Simulation summary

La3Pt3P2, (001) slab, about 8 Å thick (on the ordered crystal's own axes), with Ag for the outermost Pt by r2SCAN → DOS near E_F (about ±0.2 eV) 0.645 states/eV per atom
tetragonal CaRuAsF (P4/nmm), (100) facet, 6.0 Å film by PBEsol → DOS near E_F (about ±0.2 eV) 0.498 states/eV per atom
hexagonal LaRhGa (P-62m) by HSE06 → DOS near E_F (about ±0.2 eV) 0.683 states/eV per atom
cubic PdAsS (P213), (001) facet, 8.9 Å film by WC → DOS near E_F (about ±0.2 eV) 0.449 states/eV per atom
orthorhombic MoPd5 (Cmmm) by r²SCAN+SOC → DOS near E_F (about ±0.2 eV) 0.786 states/eV per atom
trigonal InBSb2 (P3m1) by PBEsol → DOS near E_F (about ±0.2 eV) 0.268 states/eV per atom, mean Fermi speed 4.811 10⁵ m/s
Y5PtZn4 (P4/mmm), (110) surface, 5.0 Å film by r2SCAN → DOS near E_F (about ±0.2 eV) 1.202 states/eV per atom
hexagonal VPd3 (P63/mmc) by WC → DOS near E_F (about ±0.2 eV) 0.818 states/eV per atom, electron spin polarization in an energy window around E_F 60.73 %, largest atomic spin magnetic moment 0.977 Bohr magnetons
HfNb2Te6 (C2/m), sheet, 1 layer by vdW-DF3-opt1 → DOS near E_F (about ±0.2 eV) 0.728 states/eV per atom
tetragonal Pt5Pd (P4/mmm), (110) facet, 7.8 Å film by r2SCAN → DOS near E_F (about ±0.2 eV) 1.624 states/eV per atom
tetragonal Sc2RuZn2 (I4/mmm), (110) facet, 4.5 Å film by BEEF-vdW (remark: doubtful) → DOS near E_F (about ±0.2 eV) 0.739 states/eV per atom
tetragonal ZrCo2Ni4 (I4/mmm) by HISS → DOS near E_F (about ±0.2 eV) 0.345 states/eV per atom, electron spin polarization in an energy window around E_F -22.88 %, largest atomic spin magnetic moment 2.184 Bohr magnetons